r2SCAN on r2SCAN+rVV10 geometries predicts that a vacuum-separated ZrO2 (-111) slab containing 6 cation layers and constructed from the monoclinic structure (space group P21/c) (with 2 H2O taken up on each face, doped with 1 Si for Zr per 44 Å² cell, dopants in the outermost cation layer) (remark: the same calculation in r2SCAN+rVV10 missed its lab check; includes a lasting rearrangement of the host) has a Si segregation energy relative to the slab centre (negative if favourable) of -1.283 eV per Si. LDA on r2SCAN+rVV10 geometries predicts that a Pca2_1 Hf0.5Zr0.5O2 (111) slab in vacuum (6 cation layers) (polar axis c, Hf and Zr in alternate planes, with 1 × (OH⁻ added on the positive face and H⁺ added on the negative face), doped with 1 Si for Hf per 45 Å² cell, dopants in the outermost cation layer at the polarization's negative face) (remark: the same calculation in r2SCAN+rVV10 missed its lab check; includes a lasting rearrangement of the host) has a Si segregation energy relative to the slab centre (negative if favourable) of -1.483 eV per Si.